{"compound": "LuBiO4", "space_group": "C2/c", "method": "r²SCAN", "mean Bader basin volume (Lu) [Å³]": 11.5, "mean Bader basin volume (Bi) [Å³]": 13.1, "mean Bader basin volume (O) [Å³]": 12.9}
{"compound": "C8H8N2", "space_group": "P212121", "method": "r2SCAN+rVV10", "mean Bader basin volume (C) [Å³]": 10.3, "mean Bader basin volume (H) [Å³]": 6.1, "mean Bader basin volume (N) [Å³]": 13.7}
{"compound": "SmVO4", "space_group": "I41/a", "method": "r²SCAN", "mean Bader basin volume (Sm) [Å³]": 14.7, "mean Bader basin volume (V) [Å³]": 7.0, "mean Bader basin volume (O) [Å³]": 13.2}
{"compound": "NbI2Br2Cl", "space_group": "P-1", "method": "r2SCAN+rVV10", "mean Bader basin volume (Nb) [Å³]": 12.9, "mean Bader basin volume (I) [Å³]": 42.8, "mean Bader basin volume (Br) [Å³]": 35.5, "mean Bader basin volume (Cl) [Å³]": 30.5}
{"compound": "B2 CoSi", "method": "r²SCAN", "mean Bader basin volume (Co) [Å³]": 10.8, "mean Bader basin volume (Si) [Å³]": 10.3}
{"compound": "Mg3PdGa3", "space_group": "C2/m", "method": "r²SCAN", "mean Bader basin volume (Mg) [Å³]": 6.7, "mean Bader basin volume (Pd) [Å³]": 27.0, "mean Bader basin volume (Ga) [Å³]": 26.1}
{"compound": "TlAlBr4", "space_group": "P2/c", "method": "r2SCAN+rVV10", "mean Bader basin volume (Tl) [Å³]": 32.8, "mean Bader basin volume (Al) [Å³]": 5.3, "mean Bader basin volume (Br) [Å³]": 40.0}
{"compound": "Mg4Au", "space_group": "I4/m", "method": "r²SCAN", "mean Bader basin volume (Mg) [Å³]": 13.4, "mean Bader basin volume (Au) [Å³]": 47.7}
{"compound": "Cs2(N3)Br", "space_group": "P4/mbm", "method": "r2SCAN+rVV10", "mean Bader basin volume (Cs) [Å³]": 36.1, "mean Bader basin volume (N) [Å³]": 14.9, "mean Bader basin volume (Br) [Å³]": 43.0}
{"compound": "Pt2Ag4Au3", "space_group": "P-1", "method": "r²SCAN", "mean Bader basin volume (Pt) [Å³]": 18.3, "mean Bader basin volume (Ag) [Å³]": 15.2, "mean Bader basin volume (Au) [Å³]": 18.0}
{"compound": "Hf5Co2Ir", "space_group": "I4/mcm", "method": "r²SCAN", "mean Bader basin volume (Hf) [Å³]": 15.3, "mean Bader basin volume (Co) [Å³]": 18.5, "mean Bader basin volume (Ir) [Å³]": 29.7}
{"compound": "PdAu6Zn2", "space_group": "C2/m", "method": "r²SCAN", "mean Bader basin volume (Pd) [Å³]": 15.7, "mean Bader basin volume (Au) [Å³]": 18.5, "mean Bader basin volume (Zn) [Å³]": 12.0}